Task: estimate the r2SCAN+rVV10 result for a Xe atom (bonded to 2 F) of intact adsorbed XeF2 on amorphous Al₂O₃ bearing 7.2 OH groups per square nanometer (adsorbate coverage of 0.90 per nm²) (remark: one small patch, and a learned potential made the glass; the surface is metastable, as it has a lower form; at best metastable, as a reacted form is lower).
Answer: minimum Xe–F bond length 1.95 angstrom, max. Xe-F bond distance 2.13 angstrom and height along the surface normal, measured from the adsorbate-free slab's topmost heavy atom 0.6 angstrom